We ran optB88-vdW//r²SCAN+rVV10 on the reaction HfCpCl3 → C5H4Cl3Hf* + H* (by C-H scission; HfCpCl3 = trichloro(cyclopentadienyl)hafnium) at a full inhibitor layer of aniline (bound by aniline → C6H6N* + ½ H2; 2.0 per nm²) on bare W(110) (1.48 nm² cell) (remark: not checked against measurements) and found that its ΔETS (vs. separated reactants) is -0.32 eV, its activation energy Ea referenced to the adsorbed state is 0.52 eV, its ΔETS = ETS(with inhibitor) − ETS(without inhibitor), best site on each surface is 1.89 eV and its ΔEr for forming the adsorbed products from the non-interacting reactants is -0.69 eV. We ran DD-PBE0 on HSE06 geometries on nitrogen on the oxygen site in α-quartz germanium dioxide (space group P3_121, #152) (charge 0, spin 1/2, about C1 symmetry, nucleus: N with 2 Ge at 1.82 to 1.83 Å, part of the defect and with the most spin) (remark: the sign means little, as η is near 1) and found that its ¹⁴N nuclear quadrupole coupling constant is 4.46 MHz. When tetrakis(tert-butoxo)hafnium adsorbed on a full inhibitor layer of butylphosphonic acid (bound by BuPO3H2 + OH* → PC4H10O3* + H2O; 3.4 per nm²) on amorphous SiO2 with 4.1 OH per nm² (1.45 nm² cell) is calculated with transition-state theory on rev-vdW-DF2//r²SCAN+rVV10 (remark: not checked against measurements; crowded by its periodic images; one patch of a glass that a learned potential made; the slab has a lower form; with estimated vibrations), the base-10 logarithm of the rate constant for desorption of the intact molecule in s⁻¹ at 150 °C is 11.3. When wurtzite ZnO with Cd on 25% of the cation sites ((0001) film at +2% biaxial strain, one quasi-random Zn36Cd12O48 cell) is calculated with DFT (LDA) (remark: not checked against measurements; the gap is narrow, which makes responses unsure), the k_t² is 15.0 %. When an O atom (bonded to 3 In and 2 Zn; to 3 In and 1 Zn without the defect; 2.85 Å from the defect) at an O vacancy holding one H (charge -1; as H on metal; the missing O was bonded to 3 In and 1 Zn; nearest metals Zn at 1.7 Å, In at 2.1 Å, In at 2.4 Å, In at 2.5 Å and In at 3.5 Å) in amorphous In-Ga-Zn-O (In:Ga:Zn = 3:1:2) is calculated with LAK on r²SCAN geometries (remark: such values missed their lab check; a learned potential made the glass; it may ionize in a larger cell; metals trap two of the electrons, and in HSE06 such forms are almost never as stable as charge +1), the NQCC C_Q for ¹⁷O is -1.47 MHz. We ran hybrid DFT (HSE06) on H substituting for O in a stack of amorphous SiO2 sandwiched between TiN(001) electrodes, with 1.7 nm⁻² of excess O (2.0 Å from the electrode's outer plane at interface 1, at a site bonded to 2 Si + 1 Ti, 8.6×10¹³ per cm²) (remark: one site in one model) and found that its ΔN_Bader of the electrode due to the defect (positive for electrons gained) is -0.45 and its Q_Bader(H) is -0.71 e. When the magnesium interstitial in LiNbO3-type lithium tantalate (with the pure elements as reservoirs) is calculated with hybrid DFT (HSE06) (remark: a lower state may be missing; the guest may have taken a host atom's site; not checked against measurements), the midgap formation energy is -3.71 eV, the favoured charge state with the Fermi energy at the middle of the band gap is 2 e, the formation energy E_f of the defect with charge +2 for a Fermi level at the top of the valence band is -9.20 eV and the formation energy E_f of the defect with charge +1 for a Fermi level at the top of the valence band is -4.04 eV. When C on Si's site next to O on N's site in β-Si3N4 (space group P63/m) (charge 0, spin 1/2, on the N site with 3 Si at a mean 1.73 Å, about Cs symmetry, nucleus: C with 3 N at 1.44 to 1.46 Å, part of the defect and with the most spin) is calculated with hybrid DFT (HSE06), the isotropic HFCC for ¹³C is 203 MHz, the dipolar ¹³C hyperfine coupling constant T (A∥ = a_iso + 2T) is 74.4 MHz, the spin-up minus spin-down electron count in the atom's Voronoi cell is 0.643 electrons, the s-orbital spin population in the atom's PAW sphere is 0.040 electrons and the site-projected net spin of p character (PAW sphere) is 0.382 electrons. When BuPO3H2 adsorbed on Si(100)-(2×1), with one OH and one H on each dimer, and every OH on the same side of the row (coverage 0.42 per nm², intact) is calculated with r²SCAN+rVV10, the Bader net charge on the adsorbed molecule or its fragments is -0.01 e and the VL shift upon adsorption is -0.03 eV. We ran transition-state theory on r²SCAN+rVV10 on the reaction Si-OH + HCl → Si-Cl + H2O of one molecule with one Si-OH bond in amorphous SiO2 containing one OH for every six silicon atoms (simulated as Si36O75H6) (at one 1.62 Å bond picked as typical, with the attacked Si bonded to 4 O, and the leaving O to 1 H and 1 Si at an angle of 122° to the bond) (remark: not checked against measurements; the glass is a bond-switching model; leaves out any barrier to the bond's final parting; no tunnelling or back reaction) and found that its log10 of the pre-exponential factor in s⁻¹ at 25 °C, including the zero-point contribution is 10.4, its log₁₀ k (k in s⁻¹, from the reactant complex, 400 °C) is 0.8, its log10 of the number of reactions per bond per second at 400 °C when equilibrated with the gas at 1 bar is -3.3, its log10 of the pre-exponential factor in s⁻¹ at 400 °C, including the zero-point contribution is 10.9, its log₁₀ k (k in s⁻¹, from the reactant complex, 900 °C) is 5.2 and its log10 of the number of reactions per bond per second at 900 °C when equilibrated with the gas at 1 bar is 0.1. When Au5Sr (space group P6/mmm, #191) (r2SCAN structure) is calculated with LAK, the average Fermi velocity is 10.4 ×10⁵ m/s. When a two-atom system of uncharged Mo and Ir in free space (lowest electronic state found, relative to the separate atoms) is calculated with scalar-relativistic CCSD(T) (remark: not checked against measurements; lacks spin-orbit coupling, which matters here), the pair potential V(r) at r = 1.1 Å is 141.0 eV, the pair potential V(r) at r = 1.2 Å is 84.34 eV, the pair potential V(r) at r = 1.3 Å is 49.12 eV, the pair potential V(r) at r = 1.4 Å is 27.36 eV, the pair potential V(r) at r = 1.5 Å is 14.00 eV and the pair potential V(r) at r = 1.6 Å is 5.901 eV.